Calculated properties

compound  case  functional  remark  result
CH3CH(CH)OH adsorbed on Rh(111)  -  RPBE//rev-vdW-DF2  the same calculation in rev-vdW-DF2 missed its lab check; some starts fell apart, so it may be short-lived  ΔE_form with CH4, H2O and H2 gases as the energy reference 3.67 eV
CH3CH2CH2C adsorbed on Si-terminated C49-TiSi2(021) (axes a < c < b)  -  RPBE//rev-vdW-DF2  the same calculation in rev-vdW-DF2 missed its lab check  E_form using CH4 gas and H2 gas as references 3.65 eV
interstitial O in amorphous In-Ga-Zn oxide (In:Ga:Zn = 3:2:1)  at a site where it rests at charge 0 as a peroxide ion, with O bonded to In at 2.35 Å, In at 2.38 Å, In at 2.44 Å, and O bonded to In at 2.13 Å, In at 2.17 Å, In at 2.43 Å, Fermi level at the conduction band minimum, against ½O2  HISS  a learned potential made the glass; not checked against measurements, and a related check on crystals missed; one site in one model  formation energy in charge state 0 1.16 eV; formation energy in charge state -2 -1.95 eV
CN adsorbed on the Al-terminated Al3Ti(110) surface  -  RPBE//rev-vdW-DF2  the same calculation in rev-vdW-DF2 missed its lab check  ΔE_form with CH4, NH3 and H2 gases as the energy reference 2.72 eV
O_i defect in amorphous In-Ga oxide, cation ratio In:Ga = 2:1  at a site where it rests at charge 0 as a peroxide ion, with O bonded to Ga at 1.90 Å, In at 2.28 Å, and O bonded to Ga at 1.89 Å, In at 2.48 Å, Fermi level at the conduction band minimum, against ½O2  r²SCAN  a learned potential made the glass; not checked against measurements, and a related check on crystals missed; one site in one model  formation energy in charge state 0 0.76 eV; formation energy in charge state -2 -0.41 eV
adsorbed B atom on B-precovered Mo(110), precoverage 23.2 × 10¹⁴ cm⁻²  1.12 nm² cell  RPBE//rev-vdW-DF2  the same calculation in rev-vdW-DF2 missed its lab check on clean surfaces  E_form using BH3 gas and H2 gas as references -1.74 eV; change in adsorption energy relative to the clean surface (positive = weaker binding) -0.97 eV
substitutional fluorine impurity (F_O) in amorphous In-Ga-Zn-O of composition In:Ga:Zn = 10:1:1  at an O site originally bonded to In at 2.15 Å, In at 2.15 Å, In at 2.21 Å, In at 2.21 Å, Fermi level at the conduction band minimum, against ½F2 and ½O2  HISS  a learned potential made the glass; not checked against measurements; one site in one model  formation energy in charge state +1 -0.38 eV; formation energy in charge state -1 3.07 eV
Ru(C6H6) adsorbate on Ru(10-11)  -  RPBE//rev-vdW-DF2  the same calculation in rev-vdW-DF2 missed its lab check  formation energy with Ru(s), CH4(g) and H2(g) as reference states 7.31 eV